First-principles data

| Compound | Space group | Method | Result |
|---|---|---|---|
| Ba₄Nb₂WO₁₂ | No. 166 | TASK | theoretical band gap E_g 3.64 eV |
| chalcopyrite copper aluminium disulphide | - | DFT (r2SCAN) | r2SCAN-BTE phonon thermal conductivity at 300 K, maximised over all directions 7.10 W/m-K |
| Sc₄Hf₃O₁₂ | No. 2 | DFT (r2SCAN) | κ_L along a at 300 K (BTE, r2SCAN) 3.12 W/m-K; lattice thermal cond. κ_latt ∥ b (T = 300 K, r2SCAN, Boltzmann eq.) 2.50 W/m-K; c-axis lattice thermal conductivity at 300 K from the Boltzmann transport equation with r2SCAN 2.85 W/m-K; phonon MFP at 50% of cumulative κ_L at 300 K from the Boltzmann transport equation with r2SCAN 36.1 nm; r2SCAN-BTE orientationally averaged lattice thermal conductivity at 300 K in the isotopically pure limit 2.87 W/m-K; relative weight of four-phonon processes in the scattering of heat-conducting phonons at 300 K (r2SCAN Boltzmann transport) 17.0 % |
| NaNdO₂ | No. 141 | a thermal average over PBEsol's bands (fitted to HSE06's) | n-type conductivity effective mass from HSE06 bands 0.418 m_e |